Simulation summary

B3LYP gives CaZn16Be15Se32 (No. 82) a calculated band-gap energy of 3.58 eV.
DFT-HSE06 gives Sc2CO (No. 166) a calculated band-gap energy of 0.39 eV.
DFT-HSE06 gives SrCaSn (No. 62) a calculated band-gap energy of 0.64 eV.
DFT-HSE06 gives Sn2Ge3Te5 (R3m) a calculated band-gap energy of 0.44 eV.
DFT-HSE06 gives GaAl53N54 (No. 146) a calculated band-gap energy of 5.54 eV.
DD-r2SCANH with spin-orbit coupling predicts that In5As3S3 (No. 8) has a calculated band-gap energy of 1.61 eV.
DFT-r2SCAN predicts that Y30Zr6N36Cl (No. 1) (spin polarization neglected) has a calculated band-gap energy of 0.00 eV.
DD-RSH-CAM with spin-orbit coupling gives MgCd2Te3 (No. 9) a calculated band-gap energy of 2.34 eV.